{"formula": "Al₈Mn₄Sc", "sg": "I4/mmm", "case": "uniaxial [100] strain of +1.5%", "xc": "GGA-PBE", "density of states within about 0.4 eV of the Fermi energy [states/eV per atom]": 0.668}
{"formula": "BC₂Zr₃", "sg": "I4/mmm", "case": "at 16 gigapascals", "xc": "GGA-PBE", "remark": "doubtful", "length of lattice vector c [angstrom]": 13.94, "average nearest-neighbor distance ⟨dNN⟩ [angstrom]": 2.286}